First-principles data

Crystal, Symmetry, System, Functional, Remark, Result
Zr2TiN, Immm, "(010) surface, 4.1 Å film", DFT-PBEsol, -, density of states within about 0.2 eV of the Fermi level 0.723 states/eV per atom
Co3Ni, Pmmn, -, DFT-r2SCAN, -, density of states within about 0.2 eV of the Fermi level 0.566 states/eV per atom; spin polarisation near the Fermi level -58.63 %; largest spin moment on one atom 1.843 μB
CrCo3, P63/mmc, "(0001) surface, 3.9 Å film", DFT-r2SCAN, doubtful, density of states within about 0.2 eV of the Fermi level 0.990 states/eV per atom; spin polarisation near the Fermi level -68.23 %; largest spin moment on one atom 3.103 μB
Ti2CF2 MXene, -, "2D slab, 1 layer thick", mBEEF, -, density of states within about 0.2 eV of the Fermi level 0.359 states/eV per atom
CeSbTe, P4/nmm, "(001) face, 9.0 Å thick", DFT-r2SCAN, -, density of states within about 0.2 eV of the Fermi level 1.690 states/eV per atom; spin polarisation near the Fermi level 89.72 %; largest spin moment on one atom 0.906 μB
Nb2Ru3Al, P4/mmm, -, r2SCAN+D3(BJ)+SOC, -, density of states within about 0.2 eV of the Fermi level 0.743 states/eV per atom
PdNiSn2, P-3m1, -, vdW-DF3-opt1, -, density of states within about 0.2 eV of the Fermi level 0.511 states/eV per atom; mean Fermi velocity 7.252 10⁵ m/s
Sc4Pd2CuIn, R-3m, -, HSE12, -, density of states within about 0.2 eV of the Fermi level 0.467 states/eV per atom
W2Cr, Cmcm, "(001) face, 4.3 Å thick", MS-PBEl, -, density of states within about 0.2 eV of the Fermi level 1.076 states/eV per atom
YScIr, P-62m, -, DFT (LDA), -, density of states within about 0.2 eV of the Fermi level 1.260 states/eV per atom
Y2Ni3B6, Cmmm, "(010) face, 12.9 Å thick", DFT-r2SCAN, -, density of states within about 0.2 eV of the Fermi level 0.470 states/eV per atom
WPt4Cu3, I4/mmm, "(100) face, 7.8 Å thick", DFT-r2SCAN, -, density of states within about 0.2 eV of the Fermi level 0.663 states/eV per atom
MgLu2Ge2, P4/mbm, "(100) face, 10.6 Å thick", optB88-vdW, -, density of states within about 0.2 eV of the Fermi level 0.408 states/eV per atom
Co2PtNi3, Amm2, -, HSEsol, -, density of states within about 0.2 eV of the Fermi level 0.333 states/eV per atom; spin polarisation near the Fermi level -33.79 %; largest spin moment on one atom 2.160 μB
Y5Ir4Ni, P4/mmm, "(110) face, 4.7 Å thick", DFT-r2SCAN, doubtful, density of states within about 0.2 eV of the Fermi level 0.534 states/eV per atom
Zr3PdAu2Zn3, P-62m, "(10-10) surface, 12.9 Å film", HISS, -, density of states within about 0.2 eV of the Fermi level 0.613 states/eV per atom
ZrPd3, I4/mmm, "(100) face, 5.9 Å thick", DFT-HSE06, -, density of states within about 0.2 eV of the Fermi level 0.367 states/eV per atom
ordered IrIn0.2Ga0.8, P4/mmm, "(110) face, 4.2 Å thick", vdW-DF2, -, density of states within about 0.2 eV of the Fermi level 0.820 states/eV per atom
CaCuSn, P-62m, "(10-10) face, 12.7 Å thick", optB88-vdW, -, density of states within about 0.2 eV of the Fermi level 0.538 states/eV per atom
Sc3RhAl3Sn2, P-62m, "(10-10) face, 6.0 Å thick", optB86b-vdW, -, density of states within about 0.2 eV of the Fermi level 0.676 states/eV per atom
CaVB4, P6/mmm, "(11-20) face, 4.5 Å thick", BEEF-vdW, -, density of states within about 0.2 eV of the Fermi level 0.462 states/eV per atom
Ta5Ru, P4/mmm, "(110) face, 9.1 Å thick", DFT-PBEsol, -, density of states within about 0.2 eV of the Fermi level 1.081 states/eV per atom
Sr2Ga2Al, C2/m, -, DFT-HSE06, -, density of states within about 0.2 eV of the Fermi level 0.412 states/eV per atom
Sc3NiGa3Ge2, P-62m, "(10-10) face, 5.7 Å thick", DFT-PBEsol, -, density of states within about 0.2 eV of the Fermi level 0.392 states/eV per atom